compound	space group	method	result
CoSb2F12	P-1	r2SCAN+U+rVV10	Sb quadrupolar coupling magnitude 67.7 MHz; highest Sb NQR frequency 20.1 MHz
Mg₃Pd₂Sc	Fd3̄m	r²SCAN	Mg quadrupolar coupling magnitude 8.18 MHz; highest Mg NQR frequency 2.38 MHz; electric field gradient V_zz at Pd -5.63 ×10²¹ V/m²; η_Q(Pd) 0.00; Pd quadrupolar coupling magnitude 89.8 MHz; highest Pd NQR frequency 26.9 MHz
TaCoRh	P63/mmc	r²SCAN	Co quadrupolar coupling magnitude 67.2 MHz; highest Co NQR frequency 14.4 MHz; electric field gradient V_zz at Rh -4.16 ×10²¹ V/m²; η_Q(Rh) 0.00
BaMg₆Sr	Amm2	r²SCAN	Sr quadrupolar coupling magnitude 13.5 MHz; highest Sr NQR frequency 2.18 MHz
Cs2HfI5Cl	I4mm	r2SCAN+rVV10	Hf quadrupolar coupling magnitude 969 MHz; highest Hf NQR frequency 208 MHz; electric field gradient V_zz at Cl 4.91 ×10²¹ V/m²; η_Q(Cl) 0.00; Cl quadrupolar coupling magnitude 9.69 MHz; highest Cl NQR frequency 4.85 MHz
Zr4GaAsN2	P-6m2	r²SCAN	As quadrupolar coupling magnitude 7.89 MHz; highest As NQR frequency 3.94 MHz; electric field gradient V_zz at N -0.18 ×10²¹ V/m²; η_Q(N) 0.00; N quadrupolar coupling magnitude 0.088 MHz; highest N NQR frequency 0.066 MHz
HgC4N2H4Br2	Imma	r2SCAN+rVV10	Br quadrupolar coupling magnitude 147 MHz; highest Br NQR frequency 74.1 MHz
Ba2Cu2ThTe5	C2/m	r2SCAN+rVV10	Cu quadrupolar coupling magnitude 5.44 MHz; highest Cu NQR frequency 2.79 MHz; electric field gradient V_zz at Th -14.6 ×10²¹ V/m²; η_Q(Th) 0.49; Th quadrupolar coupling magnitude 1097 MHz; highest Th NQR frequency 316 MHz
Zr2InS	R3m	r²SCAN	S quadrupolar coupling magnitude 0.087 MHz; highest S NQR frequency 0.043 MHz
C₄₀H₂₈N₂NiO₆	P1̄	r2SCAN+rVV10	Ni quadrupolar coupling magnitude 7.54 MHz; highest Ni NQR frequency 3.93 MHz
AsCaSe₃	P2₁/c	r2SCAN+rVV10	As quadrupolar coupling magnitude 4.88 MHz; highest As NQR frequency 2.81 MHz
NiCuBi	P4/nmm	r²SCAN	Cu quadrupolar coupling magnitude 0.356 MHz; highest Cu NQR frequency 0.178 MHz; electric field gradient V_zz at Bi -20.2 ×10²¹ V/m²; η_Q(Bi) 0.00; Bi quadrupolar coupling magnitude 206 MHz; highest Bi NQR frequency 34.3 MHz